DFT results

[LAK on r²SCAN geometries] amorphous mixed oxide of indium, gallium and zinc in the atomic proportions 1:3:2, Ga atom (neighbours O at 1.80, 1.84 and 1.84 Å; nearest metal Ga at 3.01 Å; 1.86 Å from the defect) with the most spin in its sphere at an O vacancy (charge +1; the missing O was bonded to 1 In and 2 Ga; nearest metals Ga at 1.8 Å, Ga at 1.9 Å, In at 2.7 Å, Zn at 3.4 Å and In at 3.5 Å) (remark: not checked against measurements; a learned potential made the glass; the isotropic part lacks core polarization; this form is never the stable one in HSE06): ⁶⁹Ga isotropic hyperfine coupling constant = 823 MHz, ⁶⁹Ga hyperfine tensor principal component with the smallest absolute value = 767 MHz, intermediate-magnitude principal component of the gallium-69 hyperfine interaction = 769 MHz, largest-magnitude ⁶⁹Ga A-tensor principal component = 933 MHz
[HSE06 on r²SCAN geometries] amorphous Ga-Zn mixed oxide with a molar Ga-to-Zn ratio of 1:1, Ga atom (neighbours O at 1.83, 1.88 and 1.90 Å; H at 1.61 Å; nearest metal Zn at 2.86 Å; 1.61 Å from the defect) at an O vacancy holding one H (charge 0; as H on metal; the missing O was bonded to 2 Ga and 2 Zn; nearest metals Ga at 1.8 Å, Ga at 1.8 Å, Zn at 2.3 Å, Zn at 2.3 Å and Zn at 3.5 Å) (remark: not checked against measurements; a learned potential made the glass; this method's Ga and In couplings were 30 to 70% too small in two measured radicals; the isotropic part lacks core polarization; this form is never the stable one in HSE06): ⁶⁹Ga isotropic hyperfine coupling constant = -20.3 MHz, ⁶⁹Ga hyperfine tensor principal component with the smallest absolute value = -6.4 MHz, intermediate-magnitude principal component of the gallium-69 hyperfine interaction = -26.2 MHz, largest-magnitude ⁶⁹Ga A-tensor principal component = -28.2 MHz